GGA-PBEsol run on monoclinic BaCuAgO2 [#15] finished: energy of mixing from BaAg2O2 and BaCu2O2 in the I41/amd structure = -10.26 meV/atom